{"compound": "SrCdO2", "space_group": "Pnma", "method": "r²SCAN", "remark": "doubtful", "low-frequency dielectric constant": 14.8}
{"compound": "rhombohedral TiInSeS", "space_group": "R3m", "method": "HSE06", "remark": "doubtful: it includes the strain energy of another functional's geometry", "ΔEf [eV per atom]": -1.01}
{"compound": "rhombohedral BaLa₂Ir", "space_group": "R3m", "method": "HSE06", "electronic density of states near the Fermi level (within about 0.2 eV) [states/eV per atom]": 0.817, "mean Fermi velocity ⟨vF⟩ [10⁵ m/s]": 3.427}
{"compound": "Sc2ZnIn", "space_group": "Fm-3m", "method": "r²SCAN", "atomic volume [A^3/atom]": 20.5}